Computed values

| compound | symmetry | method | bulk modulus [GPa] |
|---|---|---|---|
| Ag2CeAs2 (silver cerium arsenide) | P-3m1 | PET-OMat-S (machine-learned potential) | 75 |
| Hg3Mg2SeTe4 | Imm2 | PET-MAD-S 1.6 (machine-learned potential) | 39 |